{"formula": "YCu5Al7", "sg": "Imm2, no. 44", "xc": "DFT-r2SCAN", "L*": 83, "CIE a*": 0.00, "b* (CIELAB color)": 0.00, "chroma in the CIE L*a*b* colour space": 0.00}
{"formula": "Ag2ZnAl2", "sg": "C2/c, no. 15", "xc": "DFT-r2SCAN", "L*": 88, "CIE a*": 0.00, "b* (CIELAB color)": -2, "chroma in the CIE L*a*b* colour space": 2}
{"formula": "BaSrPd2In4", "sg": "Amm2, no. 38", "xc": "DFT-r2SCAN", "L*": 77, "CIE a*": -1, "b* (CIELAB color)": -1, "chroma in the CIE L*a*b* colour space": 1}
{"formula": "L21 UNi2In", "xc": "DFT-r2SCAN", "L*": 78, "CIE a*": -5, "b* (CIELAB color)": 6, "chroma in the CIE L*a*b* colour space": 8}
{"formula": "Y3Ni4Zn7", "sg": "C2/m, no. 12", "xc": "DFT-r2SCAN", "L*": 82, "CIE a*": 0.00, "b* (CIELAB color)": 1, "chroma in the CIE L*a*b* colour space": 1}
{"formula": "Ta2MoIr", "sg": "Fm-3m, no. 225", "xc": "DFT-r2SCAN", "L*": 82, "CIE a*": -4, "b* (CIELAB color)": 0.00, "chroma in the CIE L*a*b* colour space": 4}
{"formula": "YMg12", "sg": "I4/mmm, no. 139", "xc": "DFT-r2SCAN", "L*": 92, "CIE a*": 0.00, "b* (CIELAB color)": -2, "chroma in the CIE L*a*b* colour space": 2}
{"formula": "Zr10Ga6N", "sg": "P-31m, no. 162", "xc": "DFT-r2SCAN", "L*": 75, "CIE a*": 2, "b* (CIELAB color)": 4, "chroma in the CIE L*a*b* colour space": 5}
{"formula": "Zr4Ru7P6", "sg": "Im-3m, no. 229", "xc": "DFT-r2SCAN", "L*": 76, "CIE a*": -2, "b* (CIELAB color)": -3, "chroma in the CIE L*a*b* colour space": 3}
{"formula": "TaV8W3", "sg": "P3m1, no. 156", "xc": "DFT-r2SCAN", "L*": 82, "CIE a*": 0.00, "b* (CIELAB color)": -2, "chroma in the CIE L*a*b* colour space": 2}
{"formula": "SrZn2Bi2", "sg": "Fmmm", "xc": "r²SCAN+rVV10", "L*": 79, "CIE a*": -2, "b* (CIELAB color)": -2, "chroma in the CIE L*a*b* colour space": 2}
{"formula": "LaAu5Ga2Sn", "sg": "P4/mmm", "xc": "DFT-r2SCAN", "L*": 79, "CIE a*": 0.00, "b* (CIELAB color)": 0.00, "chroma in the CIE L*a*b* colour space": 0.00}